Computed values

Calculations on an O atom (neighbours Ga at 1.93 Å (which has 3 O), Zn at 1.96 Å (4 O), In at 2.13 Å (5 O), Zn at 2.25 Å (5 O); 3.06 Å from the defect) at an O vacancy (charge 0; the missing O was bonded to 2 Ga and 1 Zn; nearest metals Ga at 1.5 Å, Ga at 1.7 Å, Zn at 2.0 Å, Zn at 3.5 Å and Ga at 3.6 Å) in amorphous oxide with a metal composition of In:Ga:Zn = 1:1:2 (1 eV broadening, energies calibrated against the measured ZnO peak) with LAK with a full core hole on r2SCAN geometries (remark: not checked against measurements; a learned potential made the glass) yield an absolute height of the 1st of 3 peaks in the oxygen K-edge absorption spectrum of 0.83 Mb, a cross section at the 2nd of 3 maxima in the O K-edge NEXAFS of 0.91 Mb and an O K-edge absorption cross section at the 3rd of 3 peaks of 0.43 Mb.
With RPBE on r2SCAN geometries, we obtain for an extra Pd atom in amorphous Ir45Ta55 (relaxed from the largest voids, mean over sites) (remark: not checked against measurements; a learned potential made the glass) an E_sol vs. bulk Pd of 0.00 eV and a saddle-point solution energy of the lowest-barrier hop vs. bulk Pd of 1.45 eV.